First-principles data

SnAlCuSe4 (No. 74) / DFT-r2SCAN (remark: doubtful) / hole mass (harmonic mean over directions) 0.586 m_e